Computed values

HSE06 gives In on Ga's site next to Li on Ga's site in wurtzite GaN (space group P63mc) (charge -1, spin 1/2, about Cs symmetry, nucleus: N with 4 Ga at 1.95 to 1.96 Å, 2.98 Å from the atom with the most spin, mean of 2 alike) a nitrogen-14 hyperfine interaction tensor eigenvalue closest to zero of 1.59 MHz, a ¹⁴N HFC principal value A$_{ii}$ (second largest in magnitude) of 1.63 MHz, a ¹⁴N HFC tensor principal value of greatest magnitude of 9.18 MHz and a core-polarization correction to the ¹⁴N Fermi-contact hyperfine coupling of -2.42 MHz. HSE06 predicts that the $\mathrm{Ge_{Al}}$-$\mathrm{Ca_{Al}}$ associate in wurtzite aluminum nitride (charge +1, spin 1/2, about C1 symmetry, nucleus: N with 4 Al at 1.86 to 1.91 Å, 2.78 Å from the atom with the most spin) has a nitrogen-14 hyperfine interaction tensor eigenvalue closest to zero of 0.87 MHz, a ¹⁴N HFC principal value A$_{ii}$ (second largest in magnitude) of 0.88 MHz, a ¹⁴N HFC tensor principal value of greatest magnitude of 10.4 MHz and a core-polarization correction to the ¹⁴N Fermi-contact hyperfine coupling of -3.00 MHz.